Calculated properties

1. a-InGaZnO<sub>4</sub> at a low density of 5.53 g/cm³, In atom (bonded to 5 O; to 6 O without the defect; 2.74 Å from the defect) at interstitial H (charge -1; as H on metal; nearest metals In at 1.7 Å, Zn at 2.7 Å, In at 2.7 Å, Zn at 3.9 Å and Ga at 3.9 Å): r2SCAN meta-GGA (remark: not checked against measurements; a learned potential made the glass; usually not the lowest form at this charge; includes a lasting rearrangement of the glass; without the cell's charged background, about 0.2 eV higher per unit of positive charge; with the core hole its sign may differ) In 1s binding energy shift without final-state effects, relative to the In average in the defect-free film -0.16 eV, defect-induced initial-state shift in the In 1s binding energy of the same atom -0.20 eV